{"compound": "reaction Rh(cod)(Cp)* → Rh(Cp)* + cod* on Rh(111) precovered with 7.6 CO per nm²", "system": "1.57 nm² cell, cod: 1,5-cyclooctadiene", "method": "harmonic transition-state theory on optB88-vdW//rev-vdW-DF2", "remark": "the same calculation in rev-vdW-DF2 missed its lab check on clean surfaces' barriers; the barrier may be too high, as the path starts above the reactants' lowest state; any barrier to entering the layer is left out; DFT didn't follow the whole path; may be too fast, as any rise to the separated fragments isn't counted", "log10 of the unblocked reaction probability per gas-surface encounter at 300 °C (no blocking by the layer)": -1.9}
{"compound": "the reaction CCHCHCCCHCHC* → CHCHCCCHCHC* + C* on Ir(100)", "method": "harmonic transition-state theory on RPBE//rev-vdW-DF2", "log10 of the forward rate constant in s⁻¹ at 200 °C": -0.5, "log10 of the forward rate constant in s⁻¹ at 300 °C": 2.0, "log10 of the forward rate constant in s⁻¹ at 400 °C": 3.7, "log10 of the backward rate constant in site⁻¹ s⁻¹ at 300 °C and unit coverages": -2.6}
{"compound": "ordered Mg0.125Zn0.875Se", "space_group": "No. 216", "system": "Au_Mg, ordered compound, μ_i set to the pure elements", "method": "r2SCAN with HSE06 band edges", "remark": "not checked against measurements", "defect formation energy at mid-gap [eV]": 3.70, "energetically most favorable charge state, Fermi level halfway between VBM and CBM [e]": -1}
{"compound": "amorphous Ta2O5", "system": "reaction Ta-O + HCl → Ta-Cl + H-O of one molecule with one Ta-O bond, mean over 3 typical bonds", "method": "r2SCAN+rVV10", "remark": "this method missed its lab check on reaction energies; a learned potential made the glass; the search is unsure in glasses with a metal; many such bonds gave no path; at some sites the attacked bond doesn't fully break", "product-state energy with the free molecule plus empty glass as the zero of energy (negative = more stable) [eV]": 1.07}
{"compound": "clean Ru(0001)", "system": "ordered monolayer of the carboxylic acid C8H8O2 (R-COOH → RCOO* + ½ H2, R = benzyl), 2-molecule cell, 3.97 molecules/nm²", "method": "BEEF-vdW on rev-vdW-DF2 geometries", "remark": "this kind of calculation missed its lab check; such changes were mostly too negative", "work function difference (coated minus uncoated) [eV]": -1.18}
{"compound": "the reaction Co(PF3)4* → Co(PF3)3* + PF3* on Co(0001)", "method": "r2SCAN+rVV10//rev-vdW-DF2", "remark": "the same calculation in rev-vdW-DF2 missed its lab check; its magnetic state may differ from rev-vdW-DF2's", "intrinsic activation energy of the surface step, from the adsorbed reactant [eV]": 0.74}
{"compound": "a-GaZnO (Ga:Zn = 5:1)", "system": "Ga atom (with a share of the trapped electrons; neighbours O at 1.87, 1.87 and 1.91 Å; nearest metal Ga at 2.41 Å; 1.45 Å from the defect) at an O vacancy (charge 0; the missing O was bonded to 2 Ga and 1 Zn; nearest metals Ga at 1.4 Å, Ga at 1.6 Å, Zn at 2.3 Å, Ga at 2.8 Å and Ga at 3.2 Å)", "method": "r2SCAN", "remark": "a learned potential made the glass", "defect-induced increase in the s-electron population of the atom's sphere": 0.08}
{"compound": "a-GaZnO (Ga:Zn = 2:1)", "system": "O atom (of a hydroxyl; neighbours Ga at 1.90 Å (which has 4 O), Zn at 2.11 Å (5 O), Zn at 2.14 Å (5 O); H at 1.000 Å; 1.0 Å from the defect) at interstitial H (charge +1; as a hydroxyl; nearest metals Ga at 2.3 Å, Zn at 2.4 Å, Ga at 2.5 Å, Ga at 2.5 Å and Zn at 2.6 Å)", "method": "r2SCAN", "remark": "not checked against measurements; a learned potential made the glass; without the cell's charged background, about 0.2 eV higher per unit of positive charge; with the core hole its sign may differ", "initial-state O 1s core-level binding energy shift relative to the O average in the defect-free film [eV]": 0.26, "O 1s binding energy shift in the initial-state approximation, relative to the same atom without the defect [eV]": 1.64}
{"compound": "β-Si3N4(0001) (NH2: 6.0 nm⁻², NH: 6.0 nm⁻²)", "system": "band of the N-H stretch of NH bonded to Hf and Si (one mode per cell) at the reacting site after the step N-H* + N-Hf(NH2)3* → (N)2Hf(NH2)2* + NH3 (earlier: HfCl4 binds at N-H and loses Cl as HCl, then NH3 replaces the grafted group's Cl with NH2, releasing HCl (three times)), slab model with a cell area of 1.5 nm²", "method": "r2SCAN+rVV10", "remark": "not checked against measurements; the product may have lower forms", "surface-normal component of the infrared intensity per cell [km/mol]": 0.0}
{"compound": "GaN", "system": "In_Ga-H_i complex, charge -1, atom: N with 3 Ga at 1.89 to 1.95 Å and 1 In at 2.14 Å, 2.1 Å from the defect", "method": "HSE06 ΔSCF on r2SCAN geometries", "remark": "such values missed their lab check", "change in nitrogen 1s binding energy from its perfect-crystal value [eV]": -1.02}
{"compound": "zircon-type HfSiO4", "system": "Al_i, most stable configuration on the diffusion path", "method": "PBEsol", "remark": "a rival form or path lies close; not checked against measurements", "lowest principal value of the defect elastic dipole, q = +1, Fermi energy at the valence-band maximum (expansion positive) [eV]": 14.0, "median eigenvalue of P_ij for q = +1 and E_F = E_v (positive = lattice expansion) [eV]": 15.8, "P_1 in the +1 charge state for E_F = E_v (elastic dipole principal values ordered P_1 ≥ P_2 ≥ P_3, positive for dilatation of the crystal) [eV]": 22.7}
{"compound": "the gas-phase abstraction SiCl(CH3)3 + SiCl3 → Si(CH3)3 + SiCl4", "method": "r2SCAN-D4//ωB97X-D3(BJ)", "remark": "the same calculation in ωB97M-V missed its lab check on activation energies", "enthalpy of the doublet transition state relative to the separated reactants at 298 K [kJ/mol]": 82.5}
{"compound": "ordered Hf0.5Zr0.5O2", "space_group": "No. 7", "system": "Co_Hf, polar orthorhombic phase, Hf and Zr in alternate (001) planes, charge +1, spin 1, about C1 symmetry, nucleus: O with 1 Co at 1.88 Å, 1 Hf at 2.14 Å and 2 Zr at 2.15 to 2.30 Å, 1.88 Å from the atom with the most spin", "method": "DD-PBE0 on HSE06 geometries", "remark": "a lower, rearranged state exists; the ground state is unsure", "Fermi contact hyperfine coupling a_iso of ¹⁷O [MHz]": 1.80, "electron–nuclear dipolar coupling constant T for ¹⁷O (A∥ = A_iso + 2T) [MHz]": 4.05, "¹⁷O C_Q [MHz]": -5.45, "integrated spin magnetization in the atom's Voronoi volume [electrons]": -0.056}
{"compound": "TS of the oxidative addition MoCl4(g) + Cl2(g) → MoCl6(g)", "system": "triplet channel", "method": "ωB97X-D3(BJ)", "breaking Cl–Cl bond length [angstrom]": 2.15, "Cl-Cl Mayer bond order (breaking bond)": 0.77, "transition-state Mo-Cl separation for the shorter forming bond [angstrom]": 2.61, "shorter forming Mo-Cl bond, Mayer bond order": 0.48, "molybdenum–chlorine distance in the longer forming bond [angstrom]": 2.65, "Mayer bond order of the longer forming Mo–Cl bond": 0.49}
{"compound": "C substituting for Si at the Σ9 (221)[1-10] symmetric tilt grain boundary of fluorite CoSi2", "system": "2.36 solute atoms/nm²", "method": "PBEsol + Landauer transport", "remark": "the same calculation in r2SCAN missed its lab check on pure metals' clean boundaries; may not be converged", "Δγ_GB (specific resistance change from the clean GB) [fΩ m²]": 0.53, "area-specific resistance [fΩ m²]": 2.43, "mean electron reflection probability [%]": 66.5, "Landauer conductance divided by cross-sectional area [×10¹⁵ S/m²]": 0.2743}
{"compound": "SnO2", "space_group": "No. 136", "system": "rutile type, tensile loading in the [100] direction, transverse and shear stresses relaxed", "method": "r2SCAN", "transverse strain along [010] at 15% tensile strain [%]": -7.9, "transverse strain along [010] at 17.5% tensile strain [%]": -8.9, "transverse strain along [010] at 20% tensile strain [%]": -9.7, "transverse strain along [010] at 22.5% tensile strain [%]": -10.4}
{"compound": "a-InGaO (In:Ga = 1:5)", "system": "O atom (neighbours Ga at 1.87 Å (which has 4 O), Ga at 1.90 Å (4 O), Ga at 2.03 Å (3 O); 2.57 Å from the defect) at an O vacancy holding one H (charge -1; as H on metal; the missing O was bonded to 1 In and 2 Ga; nearest metals In at 1.9 Å, Ga at 2.0 Å, Ga at 2.8 Å, Ga at 3.5 Å and Ga at 3.6 Å)", "method": "LAK ΔSCF on r2SCAN geometries", "remark": "not checked against measurements; a learned potential made the glass; it may ionize in a larger cell; metals trap two of the electrons, and in HSE06 such forms are almost never as stable as charge +1; without the cell's charged background, about 0.2 eV higher per unit of positive charge", "O 1s binding energy relative to the average for oxygen in the defect-free film [eV]": -0.51}
{"compound": "Mg_Al at the Σ11 (113)[1-10] symmetric tilt boundary in L1_2-ordered Al3Sc", "system": "one solute per 1.11 nm² of boundary area", "method": "RPBE", "remark": "not checked against measurements", "Rice-Wang embrittlement energy per solute atom, signed negative for embrittlers and positive for cohesion enhancers, solute not redistributed after cleavage [eV]": 0.33}
{"compound": "hydroxylated monoclinic ZrO2(-111) surface (4.5 bridging OH/nm²)", "system": "Cl atom (bonded to Al, and to Zr of the surface; accepting an H bond from O) of intact adsorbed AlCl3, adsorbate coverage of 0.75 per nm²", "method": "PBEsol ΔSCF on r2SCAN+rVV10 geometries", "remark": "its lab check passed, but had no case like this; a bond of the surface opens", "Cl 2p3/2 core ionization energy (relative to the vacuum level of the surface with no adsorbate, calibrated using one experimental peak) [eV]": 203.88}
{"compound": "β-ZrF4(100) with one added ZrF4 unit", "system": "added Zr atom (originally bonded to 6 F) carrying 1 I (the surface has 1 F fewer), 1.54 nm² cell", "method": "r2SCAN+rVV10", "Bader charge on Zr [e]": 2.77, "Zr atom outward displacement [angstrom]": 0.25, "shortest Zr–surface bond length [angstrom]": 2.07, "number of remaining Zr–surface bonds": 3}
{"compound": "zincblende BAs", "system": "Ba_B", "method": "HSE06", "remark": "not checked against measurements", "trap level E_t − E_v (0/-) [eV]": 0.98, "trap depth E_c − E_t (0/-) [eV]": 0.85}
{"compound": "aqueous-phase B–N bond cleavage of B(NH2)(OH)–NHB(NH2)2 by molecular H3PO4 (cluster model of boron nitride)", "system": "microsolvated by 3 extra waters, 1 mol/L etchant, associative route", "method": "ωB97M-V/SMD//B3LYP-D4", "remark": "this method missed its lab check; the change with temperature is unreliable; probably overstates the barrier, as another protonated group would leave first", "Gibbs free energy barrier at 80 °C (largest rise from the reactants or any preceding minimum) [kJ/mol]": 48.8, "log10 of the Eyring rate constant per bond (s⁻¹) at 80 °C and 1 M etchant": 5.7, "Gibbs free energy barrier at 160 °C (largest rise from the reactants or any preceding minimum) [kJ/mol]": 54.5, "log10 of the Eyring rate constant per bond (s⁻¹) at 160 °C and 1 M etchant": 6.4}
{"compound": "third transition state in the aqueous cleavage of the Si-Si bond of SiHF-Si on an edge of a ten-atom cage cut from silicon and capped with H, as on a (100) face (a cluster model of silicon) by OH⁻ with N(CH3)4⁺", "system": "3 further explicit waters, etchant at 1 mol/L, its parts already together, associative path; at this point: H transfer", "method": "ωB97M-V/SMD//B3LYP-D4", "IAO-derived charge of the silicon center [e]": 1.28, "IAO partial charge of the leaving silicon atom [e]": -0.21}
{"compound": "Si2N2O", "space_group": "Cmc21", "system": "B on Si's site next to O on N's site, charge 0, C1 symmetry, atom: the defect's O, with 2 Si as neighbours", "method": "r2SCAN", "ω_E (stiffest axis, all other atoms clamped) [cm^-1]": 880, "Einstein wavenumber along the intermediate principal axis (all other atoms fixed) [cm^-1]": 549, "Einstein-oscillator wavenumber ν̃_E for one atom vibrating along its axis of smallest force constant in an otherwise rigid lattice [cm^-1]": 342}